Simulation summary

Compound & Symmetry & Theory & Formation energy [eV per atom] \\
\hline
Co$_2$Te$_2$Y$_5$ & Cmcm & r2SCAN+rVV10 & -0.79 \\
Sc4Mn2Ga3C3 & C2/c & r2SCAN & -0.53 \\
Pd$_6$ScZn$_5$ & Cmmm & r2SCAN & -0.66 \\
Ca$_4$Ni$_5$P$_5$ & Cmcm & r2SCAN & -0.96 \\
PuSe$_4$TeTl$_2$ & P2/m & r2SCAN+rVV10 & -0.72 \\
Mo$_2$NbW$_5$ & I4/mmm & r2SCAN & -0.03 \\
C3H7MnNO7 & P212121 & r2SCAN+U+rVV10 & -0.94 \\
Nb$_4$TaTi & C2/m & r2SCAN & 0.03 \\
CeMgNa$_2$Te$_4$ & P2/m & r2SCAN+rVV10 & -1.21 \\
MgNb$_2$Ni$_9$ & P4/mmm & r2SCAN & -0.21 \\
As$_2$Ba$_3$S$_8$ & P-3m1 & r2SCAN+rVV10 & -1.32 \\
Ba$_2$Bi$_3$CaPt$_4$ & P-4m2 & r2SCAN+rVV10 & -0.76 \\
Sr2Rh5B4 & Fmmm & r2SCAN & -0.64 \\
O$_8$V$_2$W & Cm & r2SCAN & -2.39 \\
Au$_4$CaLa & Imm2 & r2SCAN & -0.82 \\
ScZrCu2 & Cmcm & r2SCAN & -0.18 \\
NiPu2O8 & C2/m & r2SCAN & -2.03 \\
BiPd$_5$Pt$_6$ & Immm & r2SCAN & -0.05 \\
CaPtSc & Pnma & r2SCAN & -0.94 \\
Cl$_6$RhTlV & P312 & r2SCAN+U+rVV10 & -1.15 \\
Sr2TaNiS5 & P21 & r2SCAN & -1.54 \\
NpS$_5$Tl$_5$ & P-1 & r2SCAN+rVV10 & -0.73 \\
ZnGa2Se4 & P-42m & r2SCAN & -0.76 \\
tetragonal NiMnCaP2 & I-4m2 & r2SCAN & -0.87 \\